Simulation summary

Task: estimate the DFT (r2SCAN) result for Ta3Re in Fm-3m.
Answer: volume 16.9 Å^3/atom

Q: What does r2SCAN+U give for K2TiO3 in Cmcm?
A: The bulk modulus B0 is 61 GPa.

Q: What does r2SCAN, with independent particles give for Ti3W13 in Amm2?
A: The k (film, λ = 193 nm) is 3.47, the film refractive index at 193 nm is 1.35 and the thickness for OD 3 at 193 nm is 31 nm.

Q: What does hybrid DFT (HSE06) give for Cd(VO)2(PO4)2 in Fdd2 (remark: without scattering by spins)?
A: The lattice thermal conductivity κa at 300 K (Boltzmann transport, HSE06 hybrid functional) is 1.24 W/m·K, the lattice thermal conductivity along the b axis at 300 K from the Boltzmann transport equation with HSE06 is 1.33 W/m·K, the c-axis lattice thermal conductivity at 300 K from the Boltzmann transport equation with HSE06 is 1.54 W/m·K, the average isotopically pure lattice thermal conductivity at 300 K (BTE, HSE06) is 1.38 W/m·K and the κL along the highest-κL direction (BTE, HSE06, 300 K) is 1.54 W/m·K.

Task: estimate the Boltzmann equation in r2SCAN+rVV10 result for Hf2GaC in P63/mmc (temperature: 300) (remark: without scattering by electrons; metallic, and in good metals electrons carry most of the heat; the lattice part leaves out scattering by electrons, so may be too high).
Answer: mean phonon thermal conductivity κph at 300 K calculated using r2SCAN with van der Waals corrections 9.01 W/m·K, r2SCAN BTE phonon thermal conductivity κph in the direction of poorest heat conduction at 300 K 6.96 W/m·K and r2SCAN Boltzmann-transport lattice thermal conductivity anisotropy (highest/lowest direction) at 300 K 1.44

Q: What does a symmetry test for polarity (on r2SCAN+rVV10's structure) give for chalcopyrite ZnSiAs2 in I-42d?
A: The theoretical polarization switching field is 0 MV/cm.

Q: What does r2SCAN+rVV10 give for the Tl2AlF5 (110) surface in P4/mmm?
A: The surface energy σ is 0.26 J/m2.

Q: What does hybrid DFT (HSE06) give for YS2 in C2/m?
A: The lattice thermal conductivity κa at 300 K (Boltzmann transport, HSE06 hybrid functional) is 9.33 W/m·K, the lattice thermal conductivity along the b axis at 300 K from the Boltzmann transport equation with HSE06 is 7.47 W/m·K, the c-axis lattice thermal conductivity at 300 K from the Boltzmann transport equation with HSE06 is 8.00 W/m·K, the mean free path above which phonons carry half of the heat at 300 K (Boltzmann transport, HSE06) is 34.9 nm, the average isotopically pure lattice thermal conductivity at 300 K (BTE, HSE06) is 8.28 W/m·K and the four-phonon scattering rate normalized to the total rate for heat-carrying phonons at 300 K (BTE at the HSE06 level) is 4.0 %.